r2SCAN meta-GGA run on Ga2La2Ru in #12 finished: per-atom electron population of the occupied Ga(4s) states = 1.1, normalized first moment of the occupied Ga 4s projected density of states about E_F = -6.41 eV, per-atom electron population of the occupied Ga(4p) states = 2.0, normalized first moment of the occupied Ga 4p projected density of states about E_F = -2.08 eV
r2SCAN meta-GGA run on AlLiPt2Sr2 in #72 finished: per-atom electron population of the occupied Pt(5d) states = 9.4, normalized first moment of the occupied Pt 5d projected density of states about E_F = -3.18 eV, per-atom electron population of the occupied Al(3p) states = 2.2, normalized first moment of the occupied Al 3p projected density of states about E_F = -3.68 eV
r2SCAN meta-GGA run on Ag2MnSe3 in #15 finished: per-atom electron population of the occupied Ag(4d) states = 9.8, normalized first moment of the occupied Ag 4d projected density of states about E_F = -3.86 eV, per-atom electron population of the occupied Mn(3d) states = 5.3, normalized first moment of the occupied Mn 3d projected density of states about E_F = -3.11 eV, per-atom electron population of the occupied Se(4p) states = 4.7, normalized first moment of the occupied Se 4p projected density of states about E_F = -2.90 eV
r2SCAN+rVV10 run on C8H12Cl4N4S2Zn in #2 finished: per-atom electron population of the occupied Zn(3d) states = 10, occupied Zn 3d band centre relative to the VBM = -5.60 eV, per-atom electron population of the occupied C(2p) states = 2.6, occupied C 2p band centre relative to the VBM = -5.68 eV, per-atom electron population of the occupied N(2p) states = 3.8, occupied N 2p band centre relative to the VBM = -6.73 eV
r2SCAN meta-GGA run on AsCuMnS4 in #74 finished: per-atom electron population of the occupied As(4p) states = 2.6, per-atom electron population of the occupied S(3p) states = 4.6, normalized first moment of the occupied S 3p projected density of states about E_F = -3.83 eV
r2SCAN meta-GGA run on CoIrMg2P2 in #72 finished: per-atom electron population of the occupied Co(3d) states = 8.0, normalized first moment of the occupied Co 3d projected density of states about E_F = -2.30 eV, per-atom electron population of the occupied Ir(5d) states = 8.1, normalized first moment of the occupied Ir 5d projected density of states about E_F = -3.74 eV, per-atom electron population of the occupied P(3p) states = 4.2, normalized first moment of the occupied P 3p projected density of states about E_F = -4.93 eV
r2SCAN meta-GGA run on LaO8RbS2 in #13 finished: per-atom electron population of the occupied Rb(4p) states = 6.0, occupied Rb 4p band centre relative to the VBM = -7.76 eV, per-atom electron population of the occupied La(5d) states = 1.1, occupied La 5d band centre relative to the VBM = -3.69 eV, per-atom electron population of the occupied La(4f) states = 0.2, occupied La 4f band centre relative to the VBM = -2.17 eV
r2SCAN meta-GGA run on BLaMn2Si2 in #123 finished: per-atom electron population of the occupied Si(3p) states = 3.0, normalized first moment of the occupied Si 3p projected density of states about E_F = -3.34 eV, per-atom electron population of the occupied B(2p) states = 2.5, normalized first moment of the occupied B 2p projected density of states about E_F = -3.40 eV
r2SCAN meta-GGA run on H3LaO12S3 in #173 finished: per-atom electron population of the occupied S(3p) states = 1.3, occupied S 3p band centre relative to the VBM = -6.29 eV, per-atom electron population of the occupied O(2p) states = 4.8, occupied O 2p band centre relative to the VBM = -3.04 eV
r2SCAN+U run on Cl8CuK2U in #10 finished: per-atom electron population of the occupied K(3p) states = 6.0, occupied K 3p band centre relative to the VBM = -13.12 eV, per-atom electron population of the occupied Cu(3d) states = 9.6, occupied Cu 3d band centre relative to the VBM = -0.68 eV, per-atom electron population of the occupied U(6d) states = 2.4, per-atom electron population of the occupied U(5f) states = 2.6
r2SCAN meta-GGA run on BaF6Ge in #166 finished: per-atom electron population of the occupied F(2p) states = 5.6, occupied F 2p band centre relative to the VBM = -1.62 eV
r2SCAN meta-GGA run on CaZnSiO4 in Cmcm finished: per-atom electron population of the occupied Zn(3d) states = 9.9, occupied Zn 3d band centre relative to the VBM = -4.49 eV, per-atom electron population of the occupied Si(3p) states = 0.9, occupied Si 3p band centre relative to the VBM = -3.96 eV, per-atom electron population of the occupied O(2p) states = 5.3, occupied O 2p band centre relative to the VBM = -2.39 eV
r2SCAN meta-GGA run on YbCoC2 in Amm2 finished: per-atom electron population of the occupied Yb(5d) states = 1.9, normalized first moment of the occupied Yb 5d projected density of states about E_F = -4.57 eV, per-atom electron population of the occupied Yb(4f) states = 13.5, normalized first moment of the occupied Yb 4f projected density of states about E_F = -1.03 eV, per-atom electron population of the occupied Co(3d) states = 7.7, normalized first moment of the occupied Co 3d projected density of states about E_F = -1.97 eV
r2SCAN meta-GGA run on GaInO5Sn in #10 finished: per-atom electron population of the occupied O(2p) states = 5.0, occupied O 2p band centre relative to the VBM = -2.16 eV
r2SCAN meta-GGA run on Mg2Zn in #62 finished: per-atom electron population of the occupied Zn(3d) states = 10, normalized first moment of the occupied Zn 3d projected density of states about E_F = -7.63 eV
r2SCAN meta-GGA run on Co3Ga2V3 in #160 finished: per-atom electron population of the occupied V(3d) states = 3.9, normalized first moment of the occupied V 3d projected density of states about E_F = -2.27 eV, per-atom electron population of the occupied Co(3d) states = 7.8, normalized first moment of the occupied Co 3d projected density of states about E_F = -2.50 eV, per-atom electron population of the occupied Ga(4s) states = 1.2, normalized first moment of the occupied Ga 4s projected density of states about E_F = -7.98 eV
r2SCAN meta-GGA run on OSc in #194 finished: per-atom electron population of the occupied Sc(3d) states = 1.7, normalized first moment of the occupied Sc 3d projected density of states about E_F = -3.74 eV, per-atom electron population of the occupied O(2p) states = 5.0, normalized first moment of the occupied O 2p projected density of states about E_F = -6.86 eV
r2SCAN meta-GGA run on IrSrZn in #74 finished: per-atom electron population of the occupied Ir(5d) states = 8.6, normalized first moment of the occupied Ir 5d projected density of states about E_F = -2.06 eV, per-atom electron population of the occupied Zn(3d) states = 10, normalized first moment of the occupied Zn 3d projected density of states about E_F = -7.36 eV
r2SCAN+rVV10 run on RbCrP2Se7 in C2 finished: per-atom electron population of the occupied Rb(4p) states = 6.0, occupied Rb 4p band centre relative to the VBM = -10.65 eV, per-atom electron population of the occupied Cr(3d) states = 4.7, occupied Cr 3d band centre relative to the VBM = -1.78 eV, per-atom electron population of the occupied P(3p) states = 3.0, per-atom electron population of the occupied Se(4p) states = 4.5
r2SCAN meta-GGA run on BaGePd3 in #74 finished: per-atom electron population of the occupied Ge(4p) states = 3.1, normalized first moment of the occupied Ge 4p projected density of states about E_F = -3.19 eV
r2SCAN meta-GGA run on AgAlGa in #107 finished: per-atom electron population of the occupied Ag(4d) states = 9.8, normalized first moment of the occupied Ag 4d projected density of states about E_F = -5.61 eV, per-atom electron population of the occupied Ga(4s) states = 1.3, normalized first moment of the occupied Ga 4s projected density of states about E_F = -5.72 eV, per-atom electron population of the occupied Ga(4p) states = 2.1, normalized first moment of the occupied Ga 4p projected density of states about E_F = -4.25 eV
r2SCAN+rVV10 run on AuCsS2Zn in #67 finished: per-atom electron population of the occupied S(3p) states = 5.1, occupied S 3p band centre relative to the VBM = -2.98 eV
r2SCAN meta-GGA run on V12Al3As in Pmmm finished: per-atom electron population of the occupied V(3d) states = 4.0, normalized first moment of the occupied V 3d projected density of states about E_F = -1.44 eV, per-atom electron population of the occupied Al(3p) states = 2.6, normalized first moment of the occupied Al 3p projected density of states about E_F = -2.57 eV, per-atom electron population of the occupied As(4s) states = 1.5, normalized first moment of the occupied As 4s projected density of states about E_F = -12.50 eV
r2SCAN meta-GGA run on Cu2Ni5Zn5 in #12 finished: per-atom electron population of the occupied Ni(3d) states = 9.1, normalized first moment of the occupied Ni 3d projected density of states about E_F = -1.61 eV, per-atom electron population of the occupied Cu(3d) states = 9.8, normalized first moment of the occupied Cu 3d projected density of states about E_F = -3.27 eV, per-atom electron population of the occupied Zn(3d) states = 10, normalized first moment of the occupied Zn 3d projected density of states about E_F = -7.56 eV
r2SCAN+rVV10 run on AgLa4SSe2 in #10 finished: per-atom electron population of the occupied Ag(4d) states = 9.7, normalized first moment of the occupied Ag 4d projected density of states about E_F = -5.51 eV, per-atom electron population of the occupied La(5d) states = 2.2, normalized first moment of the occupied La 5d projected density of states about E_F = -2.57 eV, per-atom electron population of the occupied La(4f) states = 0.2, normalized first moment of the occupied La 4f projected density of states about E_F = -2.54 eV
r2SCAN+U run on NpO3Sc in #62 finished: per-atom electron population of the occupied O(2p) states = 4.9, occupied O 2p band centre relative to the VBM = -4.21 eV
r2SCAN+rVV10 run on C5H7CdCl2N3O3 in #2 finished: per-atom electron population of the occupied Cd(4d) states = 10, occupied Cd 4d band centre relative to the VBM = -6.56 eV, per-atom electron population of the occupied C(2p) states = 2.2, occupied C 2p band centre relative to the VBM = -5.62 eV, per-atom electron population of the occupied O(2p) states = 4.8, occupied O 2p band centre relative to the VBM = -3.43 eV
r2SCAN+rVV10 run on AgAlCs2Sb2 in #72 finished: per-atom electron population of the occupied Cs(5p) states = 5.9, occupied Cs 5p band centre relative to the VBM = -9.86 eV, per-atom electron population of the occupied Ag(4d) states = 9.9, occupied Ag 4d band centre relative to the VBM = -4.22 eV, per-atom electron population of the occupied Al(3p) states = 1.9, per-atom electron population of the occupied Sb(5s) states = 1.6
r2SCAN meta-GGA run on InTaTi4 in #12 finished: per-atom electron population of the occupied In(5p) states = 2.7, normalized first moment of the occupied In 5p projected density of states about E_F = -2.43 eV
r2SCAN meta-GGA run on B2GeS4 in #66 finished: per-atom electron population of the occupied Ge(4s) states = 2.0, occupied Ge 4s band centre relative to the VBM = -6.73 eV, per-atom electron population of the occupied Ge(4p) states = 1.7, per-atom electron population of the occupied B(2p) states = 2.3, per-atom electron population of the occupied S(3p) states = 4.3, occupied S 3p band centre relative to the VBM = -3.29 eV
r2SCAN meta-GGA run on Ir6Ti5V in #71 finished: per-atom electron population of the occupied Ti(3d) states = 2.8, normalized first moment of the occupied Ti 3d projected density of states about E_F = -2.90 eV, per-atom electron population of the occupied V(3d) states = 3.8, normalized first moment of the occupied V 3d projected density of states about E_F = -1.98 eV, per-atom electron population of the occupied Ir(5d) states = 7.9, normalized first moment of the occupied Ir 5d projected density of states about E_F = -3.56 eV
r2SCAN meta-GGA run on InPtZr2 in #123 finished: per-atom electron population of the occupied Zr(4d) states = 3.1, normalized first moment of the occupied Zr 4d projected density of states about E_F = -2.00 eV, per-atom electron population of the occupied Pt(5d) states = 8.9, normalized first moment of the occupied Pt 5d projected density of states about E_F = -3.84 eV, per-atom electron population of the occupied In(5s) states = 1.1, normalized first moment of the occupied In 5s projected density of states about E_F = -5.99 eV